formula & space group & system & theory & remark & result \\
\hline
gas-phase reaction Sn(NMe2)(OH)3 → Sn(NMe2)(OH)2 + OH & - & - & a collision-limit estimate on ωB97M-V//PBE0-D3(BJ) & not checked against measurements; unsure, as CCSD(T) disagrees & log10(k∞,max/s⁻¹) at 200 °C -21.5; log10(k∞,max/s⁻¹) at 300 °C -14.6; log10(k∞,max/s⁻¹) at 400 °C -9.7 \\
amorphous indium gallium zinc oxide with an atomic ratio of In:Ga:Zn = 2:1:1 & - & O vacancy (charge +1; the missing O was bonded to 3 In and 1 Zn; nearest metals In at 2.1 Å, Zn at 2.2 Å, In at 2.3 Å, In at 2.5 Å and Ga at 3.3 Å) & LAK on r2SCAN geometries & not checked against measurements; a learned potential made the glass; it may ionize in a larger cell; this form is never the stable one in HSE06 & overall ESR hyperfine broadening from In, Ga and H nuclei (standard deviation σ) 202.8 mT; residual In, Ga and H hyperfine-induced ESR width without the dominant nucleus (SD of the full spectrum about its centre) 127.1 mT; normalized participation ratio of the spin density (~170-atom cell) 0.109 \\
supported Sb_4 cluster on bare c-TaN(100) with a distorted substrate & - & lowest-energy 2D structure, lying flat & DFT (PBEsol) & a soft, vacancy-free slab, unlike the real crystal & shortest Sb-Sb bond length in the cluster 2.90 angstrom; shortest adsorbate–Ta(surface) distance 2.91 angstrom; sum of the Bader charges of the cluster atoms -0.87 e; μ_spin(cluster), Hirshfeld 0.0 μB; binding energy of the cluster to the surface, relative to the free cluster in the same frozen geometry (positive if bound) 6.45 eV \\
Si(CH3)3(N(C(CH3)(NCH3))(CH3)) adsorbed on Ru(0001) & - & - & detailed balance with unit sticking on rev-vdW-DF2 & this method missed its lab check on binding energies & base-10 logarithm of the desorption rate constant in s⁻¹ at 200 °C -0.3; base-10 logarithm of the desorption rate constant in s⁻¹ at 300 °C 3.6; base-10 logarithm of the desorption rate constant in s⁻¹ at 400 °C 6.2 \\
SiC & F4̄3m & struck C lattice atom, 20.6 eV transferred to an atom coordinated to 4 Si, single event, 184 atoms per cell, 0 K, initial momentum along [0.17 -1 0.01], 48° off the direction to a bonded atom, C lying 4.3 Å downrange at a lateral offset of 0.7 Å & DFT (r2SCAN) & not checked against measurements & trajectory maximum of E_pot − E_pot(perfect crystal) 18.30 eV \\
α-cristobalite SiO₂(101) slab terminated by 2.4 Me3SiO and 2.4 OH groups per nm² of surface & - & Cl atom (bonded to Si of the surface) of reacted Cl2 (split into CH3Cl (with CH3 from the slab, with no bond to the surface) and Cl (on Si)), areal coverage of 0.61 per square nanometer & r2SCAN ΔSCF on r2SCAN+rVV10 geometries & its lab check passed, but had no case like this; one of several forms of this termination; other products may be lower & Cl 2p3/2 binding energy (referenced to the vacuum level of the adsorbate-free surface, calibrated to one measured line) 204.41 eV \\
NiSi₂ & Fm3̄m & freestanding 0.47-nm-diameter nanowire oriented along the [110] direction, 5 atoms per unit cell, composition Ni₂Si₃, T = 300 K, transport along the wire axis & RPBE on rescaled r2SCAN geometries & not checked against measurements; its moments gain little, and may vanish with more k-points & ballistic conductance Gb 2.59 G₀; ballistic conductance normalised to cross-sectional area 1.14 ×10¹⁵ S/m²; ballistic conductance per unit area relative to bulk 1.91; electrical conductivity normalized to the bulk value for the same constant relaxation time 1.36; G↑/(G↑ + G↓) in the ballistic limit (↑ = majority spin) 26 % \\
HfO₂ doped with 6.25% Mo (cation-site basis) in the polar orthorhombic Pca2_1 phase, with 3.12% cation vacancies (cation-site basis) as charge compensation & - & zero pressure, one Hf₂₉Mo₂O₆₄ SQS & hybrid DFT (HSE06) & not checked against measurements & mean high-frequency relative permittivity 4.53 \\